compound  space group  theory  mean interband ε2 from 800 to 2500 nm
PtSi2  Pnnm  DFT-r2SCAN  16